Simulation summary

Cobalt at the silicon position in 4H-silicon carbide (site 2b, first coordination shell 4 × C, average site–C distance 1.89 Å) was studied in HSE06 (remark: this method missed its lab check on levels), where its emission bandwidth at room temperature for hole capture by a center of charge -2 equals 0.39 eV.
Palladium at the silicon position in GeSi₃ in P4̄m2, tetragonal (ordered alloy, Wyckoff 1c, site NN: 4 Si, d_avg = 2.36 Å) was studied in HSE06 (remark: this method missed its lab check on levels), where its emission bandwidth at room temperature for hole capture by a center of charge -1 equals 0.21 eV.
Within DD-RSH-CAM, Zr on B's site in Al7BN8 in Cm (an ordered alloy) (remark: this method missed its lab check on levels) is found to have an emission bandwidth at room temperature for hole capture by a center of charge 0 of 0.64 eV.
An iron interstitial defect in tungstenite (tungsten disulfide) in P6₃/mmc, hexagonal was studied in HSE06 (remark: a lower state may be missing; this method missed its lab check on levels), where its emission bandwidth at room temperature for hole capture by a center of charge 0 equals 0.24 eV.
Within DD-RSH-CAM, a silicon interstitial defect in cubic aluminum antimonide (remark: a lower state may be missing; a charge may not be stable; this method missed its lab check on levels) is found to have an emission bandwidth at room temperature for hole capture by a center of charge 0 of 0.29 eV.
Within DD-RSH-CAM, a tungsten interstitial defect in β-gallium oxide in C2/m, monoclinic (remark: a lower state may be missing; this method missed its lab check on levels) is found to have an emission bandwidth at room temperature for hole capture by a center of charge +4 of 0.74 eV.
Sodium at the yttrium position in cubic yttrium oxide (at the 8a Wyckoff position with 6 O nearest neighbours, average distance 2.28 Å) was studied in DD-RSH-CAM, where its photoluminescence linewidth at room temperature for recombination of a conduction-band electron with the defect in charge state -1 equals 0.73 eV.
Within DD-RSH-CAM, phosphorus at the fluorine position in rutile magnesium fluoride is found to have a photoluminescence linewidth at room temperature for recombination of a conduction-band electron with the defect in charge state +3 of 0.92 eV.
Within DD-RSH-CAM, hydrogen at the fluorine position in rhombohedral yttrium oxyfluoride (remark: a charge may not be stable; the carriers may be the host's own) is found to have an emission bandwidth at room temperature for hole capture by a center of charge -1 of 0.75 eV.
Within DD-RSH-CAM, substitutional calcium in C (carbon) in Fd3̄m, cubic is found to have a photoluminescence linewidth at room temperature for recombination of a conduction-band electron with the defect in charge state 0 of 0.42 eV.
Boron at the arsenic position in In₃AlAs₄ in P4̄3m, cubic (ordered phase of the alloy) was studied in DD-RSH-CAM, where its photoluminescence linewidth at room temperature for recombination of a conduction-band electron with the defect in charge state -1 equals 0.27 eV.
Nitrogen at the oxygen position in HfZrO₄ (HZO) in Cmmm, orthorhombic (Wyckoff site 4g with 1 Hf and 2 Zr neighbors at an average distance of 2.10 Å) was studied in DD-RSH-CAM (remark: this method missed its lab check on levels), where its photoluminescence linewidth at room temperature for recombination of a conduction-band electron with the defect in charge state 0 equals 0.74 eV.
Interstitial Mo in CuAu-ordered GaAlAs2 in P-4m2 (an ordered alloy) was studied in HSE06 (remark: a lower state may be missing; this method missed its lab check on levels), where its photoluminescence linewidth at room temperature for recombination of a conduction-band electron with the defect in charge state +1 equals 0.22 eV.
Chromium at the zirconium position in monoclinic zirconia was studied in DD-RSH-CAM (remark: this method missed its lab check on levels), where its photoluminescence linewidth at room temperature for recombination of a conduction-band electron with the defect in charge state 0 equals 0.85 eV.
Within HSE06, boron at the yttrium position in YAG garnet is found to have a photoluminescence linewidth at room temperature for recombination of a conduction-band electron with the defect in charge state +1 of 0.79 eV.
Within DD-RSH-CAM, a copper interstitial defect in cubic scandium oxide (remark: a lower state may be missing; this method missed its lab check on levels) is found to have a photoluminescence linewidth at room temperature for recombination of a conduction-band electron with the defect in charge state +2 of 0.81 eV.
Within DD-RSH-CAM, gallium at the lithium position in ferroelectric lithium niobate is found to have an emission bandwidth at room temperature for hole capture by a center of charge +1 of 0.68 eV.
Within DD-RSH-CAM, niobium at the silicon position in ZrSiO₄ (zirconium silicate) in I4₁/amd, tetragonal (remark: this method missed its lab check on levels) is found to have an emission bandwidth at room temperature for hole capture by a center of charge 0 of 0.82 eV.
Tin at the phosphorus position in zinc-blende indium phosphide in F4̄3m, cubic was studied in HSE06 (remark: not checked against measurements), where its photoluminescence linewidth at room temperature for recombination of a conduction-band electron with the defect in charge state 0 equals 0.30 eV.
Chromium at the aluminum position in sapphire (alumina) was studied in HSE06 (remark: this method missed its lab check on levels), where its emission bandwidth at room temperature for hole capture by a center of charge -1 equals 0.89 eV.
Within HSE06, antimony at the yttrium position in YAl₃N₄ in Cm, monoclinic (ordered phase of the alloy) (remark: a charge may not be stable) is found to have an emission bandwidth at room temperature for hole capture by a center of charge +1 of 0.69 eV.
Within DD-RSH-CAM, cobalt at the aluminum position in wurtzite aluminum nitride (remark: this method missed its lab check on levels) is found to have a photoluminescence linewidth at room temperature for recombination of a conduction-band electron with the defect in charge state 0 of 0.64 eV.
Within DD-RSH-CAM, carbon at the silicon position in alpha-silicon nitride (Wyckoff position 6c, coordinated by 4 N at an average distance of 1.74 Å) is found to have an emission bandwidth at room temperature for hole capture by a center of charge -1 of 0.79 eV.
Within DD-RSH-CAM, a ruthenium interstitial defect in ferroelectric lithium tantalate (remark: a lower state may be missing; this method missed its lab check on levels) is found to have an emission bandwidth at room temperature for hole capture by a center of charge +2 of 0.73 eV.
Within HSE06, a nickel interstitial defect in zinc-blende aluminum phosphide (remark: a lower state may be missing; this method missed its lab check on levels) is found to have a photoluminescence linewidth at room temperature for recombination of a conduction-band electron with the defect in charge state +1 of 0.29 eV.
Within DD-RSH-CAM, Cl on O's site in B-Nb2O5 in C2/c (on the 8f site with 2 Nb neighbours at a mean 1.94 Å) (remark: a lower state may be missing; this method missed its lab check on levels) is found to have an emission bandwidth at room temperature for hole capture by a center of charge 0 of 0.67 eV.
Within DD-RSH-CAM, an iron interstitial defect in monoclinic hafnium oxide in P2₁/c, monoclinic (remark: a lower state may be missing; this method missed its lab check on levels) is found to have an emission bandwidth at room temperature for hole capture by a center of charge +1 of 0.63 eV.
Within DD-RSH-CAM, Ir on Ti's site in rutile TiO2 in P42/mnm is found to have an emission bandwidth at room temperature for hole capture by a center of charge -1 of 0.61 eV.
Within HSE06, interstitial W in ScAl7N8 in Cm (an ordered alloy) (remark: a lower state may be missing; this method missed its lab check on levels) is found to have an emission bandwidth at room temperature for hole capture by a center of charge +1 of 0.53 eV.
Within DD-RSH-CAM, manganese at the zinc position in ZnInGaO₄ (indium gallium zinc oxide) in R3m, rhombohedral (remark: this method missed its lab check on levels) is found to have an emission bandwidth at room temperature for hole capture by a center of charge 0 of 0.79 eV.
Within HSE06, W on Ca's site in CaF2 in Fm-3m is found to have an emission bandwidth at room temperature for hole capture by a center of charge +1 of 0.96 eV.
Within DD-RSH-CAM, a manganese interstitial defect in wurtzite zinc oxide (remark: a lower state may be missing; this method missed its lab check on levels) is found to have a photoluminescence linewidth at room temperature for recombination of a conduction-band electron with the defect in charge state +3 of 0.86 eV.